First-principles data

Task: estimate the HSE result for the SnGe₂Te₃ (010) surface (Cm) (t_film = 8.6 Å).
Answer: electron affinity 3.90 eV